First-principles data

Calculations on TiNb₂Si₃Ge₃ (C2) with r2SCAN yield a V/N of 15 Å³ per atom.

With r2SCAN+rVV10, we obtain for W₃Se₂Te₄ (P3m1) (-1.6% uniaxial strain parallel to [11̄00]) a V/N of 25 Å³ per atom.

With r2SCAN+rVV10, we obtain for ordered SnS₀.₅Te₀.₅ (R3̄m) a V/N of 28 Å³ per atom.

Calculations on TiCo3B2 (P6/mmm) with HSE12s (remark: doubtful: the cell isn't fully relaxed) yield a V/N of 10 Å³ per atom.